r2SCAN+rVV10 gives Br1 Nd1 S1 (P21/c, #14) a maximum acousto-optical figure of merit n⁶p²/(ρv³) for longitudinal sound waves of 37.95 10⁻¹⁵ s³/kg, a largest Brillouin scattering figure of merit n⁷p²/ρv of 832.2 10⁻⁹ m² s/kg, a pressure derivative of the average refractive index (dn/dP) of 19.67 10⁻³ per GPa and a maximum stress-optic constant C of 23.3 per TPa.
r2SCAN+D4 gives ε-Ag2V4O11 (C2/m) a maximum acousto-optical figure of merit n⁶p²/(ρv³) for longitudinal sound waves of 41.21 10⁻¹⁵ s³/kg, a largest Brillouin scattering figure of merit n⁷p²/ρv of 2332.1 10⁻⁹ m² s/kg, a pressure derivative of the average refractive index (dn/dP) of 24.12 10⁻³ per GPa and a maximum stress-optic constant C of 13.6 per TPa.
r2SCAN+rVV10 predicts that F6 In1 Sb1 (R-3, #148) has a maximum acousto-optical figure of merit n⁶p²/(ρv³) for longitudinal sound waves of 39.79 10⁻¹⁵ s³/kg, a largest Brillouin scattering figure of merit n⁷p²/ρv of 437.2 10⁻⁹ m² s/kg, a pressure derivative of the average refractive index (dn/dP) of 31.77 10⁻³ per GPa and a maximum stress-optic constant C of 19.1 per TPa.
r2SCAN+rVV10 gives zincblende BeSe a maximum acousto-optical figure of merit n⁶p²/(ρv³) for longitudinal sound waves of 1.38 10⁻¹⁵ s³/kg, a largest Brillouin scattering figure of merit n⁷p²/ρv of 103.9 10⁻⁹ m² s/kg, a pressure derivative of the average refractive index (dn/dP) of 3.11 10⁻³ per GPa and a maximum stress-optic constant C of 9.60 per TPa.
r2SCAN+rVV10 predicts that Hg3BeTe4 (P-43m) has a maximum acousto-optical figure of merit n⁶p²/(ρv³) for longitudinal sound waves of 151.58 10⁻¹⁵ s³/kg, a largest Brillouin scattering figure of merit n⁷p²/ρv of 1343.3 10⁻⁹ m² s/kg, a pressure derivative of the average refractive index (dn/dP) of -34.71 10⁻³ per GPa and a maximum stress-optic constant C of 47.5 per TPa.
r2SCAN+rVV10 gives potassium platinum sulfide (KPt2S3) (R-3m, #166) a maximum acousto-optical figure of merit n⁶p²/(ρv³) for longitudinal sound waves of 90.47 10⁻¹⁵ s³/kg, a largest Brillouin scattering figure of merit n⁷p²/ρv of 1810 10⁻⁹ m² s/kg, a pressure derivative of the average refractive index (dn/dP) of 28.12 10⁻³ per GPa and a maximum stress-optic constant C of 47.16 per TPa.
DFT-r2SCAN predicts that hexagonal CdSe has a maximum acousto-optical figure of merit n⁶p²/(ρv³) for longitudinal sound waves of 12.60 10⁻¹⁵ s³/kg, a largest Brillouin scattering figure of merit n⁷p²/ρv of 23.3 10⁻⁹ m² s/kg, a pressure derivative of the average refractive index (dn/dP) of -7.34 10⁻³ per GPa and a maximum stress-optic constant C of 26 per TPa.
r2SCAN+rVV10 predicts that forsterite (Mg2SiO4) (Pnma) has a maximum acousto-optical figure of merit n⁶p²/(ρv³) for longitudinal sound waves of 0.10 10⁻¹⁵ s³/kg, a largest Brillouin scattering figure of merit n⁷p²/ρv of 9.0 10⁻⁹ m² s/kg, a pressure derivative of the average refractive index (dn/dP) of 0.38 10⁻³ per GPa and a maximum stress-optic constant C of 1.69 per TPa.
r2SCAN+rVV10 gives scheelite-type KReO4 a maximum acousto-optical figure of merit n⁶p²/(ρv³) for longitudinal sound waves of 15.36 10⁻¹⁵ s³/kg, a largest Brillouin scattering figure of merit n⁷p²/ρv of 230 10⁻⁹ m² s/kg, a pressure derivative of the average refractive index (dn/dP) of 21.56 10⁻³ per GPa and a maximum stress-optic constant C of 6.85 per TPa.
r2SCAN+rVV10 predicts that Al1 Ca10 Nb1 O50 Si10 Ti8 (P-1, #2) has a maximum acousto-optical figure of merit n⁶p²/(ρv³) for longitudinal sound waves of 0.39 10⁻¹⁵ s³/kg, a largest Brillouin scattering figure of merit n⁷p²/ρv of 65.4 10⁻⁹ m² s/kg, a pressure derivative of the average refractive index (dn/dP) of 0.91 10⁻³ per GPa and a maximum stress-optic constant C of 7.80 per TPa.
DFT-r2SCAN gives hafnium tin oxide (HfSnO4) (P2/c, #13) a maximum acousto-optical figure of merit n⁶p²/(ρv³) for longitudinal sound waves of 2.26 10⁻¹⁵ s³/kg, a largest Brillouin scattering figure of merit n⁷p²/ρv of 14.9 10⁻⁹ m² s/kg, a pressure derivative of the average refractive index (dn/dP) of -1.48 10⁻³ per GPa and a maximum stress-optic constant C of 9.26 per TPa.
r2SCAN+rVV10 gives wurtzite-stannite Cu2ZnSiSe4 a maximum acousto-optical figure of merit n⁶p²/(ρv³) for longitudinal sound waves of 15.03 10⁻¹⁵ s³/kg, a largest Brillouin scattering figure of merit n⁷p²/ρv of 136.1 10⁻⁹ m² s/kg, a pressure derivative of the average refractive index (dn/dP) of -4.00 10⁻³ per GPa and a maximum stress-optic constant C of 28.2 per TPa.
DFT-r2SCAN predicts that Sr2GeO4 (P21/c) has a maximum acousto-optical figure of merit n⁶p²/(ρv³) for longitudinal sound waves of 1.11 10⁻¹⁵ s³/kg, a largest Brillouin scattering figure of merit n⁷p²/ρv of 54.3 10⁻⁹ m² s/kg, a pressure derivative of the average refractive index (dn/dP) of 2.87 10⁻³ per GPa and a maximum stress-optic constant C of 4.74 per TPa.
DFT-r2SCAN gives orthorhombic Sr2Ge a maximum acousto-optical figure of merit n⁶p²/(ρv³) for longitudinal sound waves of 51.10 10⁻¹⁵ s³/kg, a largest Brillouin scattering figure of merit n⁷p²/ρv of 1713.5 10⁻⁹ m² s/kg, a pressure derivative of the average refractive index (dn/dP) of -13.57 10⁻³ per GPa and a maximum stress-optic constant C of 40.29 per TPa.
r2SCAN+rVV10 gives thallium aluminum fluoride (Tl2AlF5) (P4/mmm, #123) a maximum acousto-optical figure of merit n⁶p²/(ρv³) for longitudinal sound waves of 15.30 10⁻¹⁵ s³/kg, a largest Brillouin scattering figure of merit n⁷p²/ρv of 118.1 10⁻⁹ m² s/kg, a pressure derivative of the average refractive index (dn/dP) of 15.86 10⁻³ per GPa and a maximum stress-optic constant C of 10.32 per TPa.
r2SCAN+rVV10 gives Ga2Te3 (Cc) a maximum acousto-optical figure of merit n⁶p²/(ρv³) for longitudinal sound waves of 100.19 10⁻¹⁵ s³/kg, a largest Brillouin scattering figure of merit n⁷p²/ρv of 2895 10⁻⁹ m² s/kg, a pressure derivative of the average refractive index (dn/dP) of 47.87 10⁻³ per GPa and a maximum stress-optic constant C of 30.7 per TPa.